Computed values

We ran LDA on the (10-10) hexagonal SmTe surface in P6₃/mmc (thickness t = 3.8 Å) and found that its net moment is 3.0 μB per atom.
When the (010) orthorhombic WMn₂B₄ surface in Immm (thickness t = 4.6 Å) is calculated with r2SCAN, the net moment is 0.7 μB per atom.
We ran PBE on tetragonal Be₆MnFeCo₂Zn₆ in I-42m and found that its net moment is 0.2 μB per atom.
We ran PBEsol on the (0001) surface of CoIr2 in P-3m1 (6.4 Å film) (remark: doubtful) and found that its net moment is 0.8 μB per atom.
When the (111) fcc Co surface (thickness t = 8.0 Å) is calculated with PBE, the net moment is 1.6 μB per atom.
We ran PBE on the (100) tetragonal LaCoSi surface in P4/nmm (thickness t = 4.1 Å) and found that its net moment is 0.0 μB per atom.
When the (100) surface of Mn2AlAs in P21 (14.1 Å film) is calculated with LDA, the net moment is 1.0 μB per atom.
We ran PBEsol on a (100) film of MgFeF4 (about 10 Å thick ({110} on the underlying tetragonal axes), with Br for the outermost F) and found that its net moment is 0.6 μB per atom.
We ran rev-vdW-DF2 on a two-dimensional structure of rhombohedral Ge₂MnTe₄ in R3m (2-layer-thick film) and found that its net moment is 0.4 μB per atom.
When the (010) orthorhombic Fe₃CoPdNi surface in Amm2 (thickness t = 5.5 Å) is calculated with AM05, the net moment is 1.9 μB per atom.
When the (100) orthorhombic MnVO₄ surface in Cmmm (thickness t = 6.3 Å) is calculated with PBEsol, the net moment is 0.6 μB per atom.
When the (110) tetragonal CoAgCu surface in I4mm (thickness t = 5.5 Å) is calculated with PW91, the net moment is 0.6 μB per atom.
When the (100) monoclinic TaMnSi₄ surface in C2/m (thickness t = 15.6 Å) is calculated with PBEsol, the net moment is 0.2 μB per atom.
When the (010) orthorhombic Fe₆Co₅Ni surface in Cmmm (thickness t = 17.8 Å) is calculated with r2SCAN, the net moment is 2.3 μB per atom.
When the (110) L10 NiFe surface in P4/mmm (thickness t = 5.2 Å) is calculated with PBEsol, the net moment is 1.8 μB per atom.
When hexagonal MnNiAl in P6₃/mmc is calculated with LDA, the net moment is 1.0 μB per atom.
When a film with its surfaces parallel to the (10-10) planes of MnNbAs₂ (around 9 angstroms thick, outermost arsenic swapped out for tin) is calculated with PBE, the net moment is 0.8 μB per atom.
We ran PBEsol on the (110) tetragonal RuFe₂Ni surface in P4/mmm (thickness t = 8.4 Å) (remark: doubtful: the cells may differ in a second way, such as a distortion that only some of them made, so their differences needn't come from the stated change) and found that its net moment is 1.2 μB per atom.
When a two-dimensional structure of tetragonal Fe₂AsI in P4mm (2-layer-thick film) is calculated with LDA, the net moment is 1.3 μB per atom.
We ran PBE on the (11-20) rhombohedral FePd surface in R-3m (thickness t = 6.7 Å) and found that its net moment is 1.6 μB per atom.
When a sheet of VSnSe4 in P2/m (1 layer) is calculated with PBE+D3(BJ) (remark: doubtful), the net moment is 0.2 μB per atom.
We ran PBE on the (001) orthorhombic CoFe surface in Imma (thickness t = 11.9 Å) and found that its net moment is 2.2 μB per atom.
When the (110) tetragonal TiVN₂ surface in P4/mmm (thickness t = 6.2 Å) is calculated with LDA, the net moment is 0.1 μB per atom.
We ran PBEsol on the (100) surface of SmOCl in P4/nmm (3.9 Å film) and found that its net moment is 1.7 μB per atom.
We ran optB88-vdW on monoclinic Ca₂Ti₂MnO₈ in C2/m and found that its net moment is 0.2 μB per atom.
We ran LDA on a film with its surfaces parallel to the (001) planes of Sr₂VO₄ (around 13 angstroms thick, outermost strontium swapped out for barium) and found that its net moment is 0.1 μB per atom.
When the (10-10) surface of MnPdTe2 in P-3m1 (7.1 Å film) is calculated with LDA, the net moment is 0.9 μB per atom.
We ran r2SCAN on trigonal Ag₂Cr₃Se₅STe in P31m and found that its net moment is 0.2 μB per atom.
We ran PBE on the (100) monoclinic Fe₂Ni₃ surface in C2/m (thickness t = 3.6 Å) and found that its net moment is 1.6 μB per atom.
When the (100) tetragonal CoNi₃ surface in I4/mmm (thickness t = 3.5 Å) is calculated with PBEsol, the net moment is 1.0 μB per atom.
We ran r2SCAN on the (0001) hexagonal Co₃Ga surface in P6₃/mmc (thickness t = 6.1 Å) and found that its net moment is 1.3 μB per atom.
We ran PBEsol on the (001) monoclinic CoCu₅ surface in P2/m (thickness t = 12.4 Å) and found that its net moment is 0.2 μB per atom.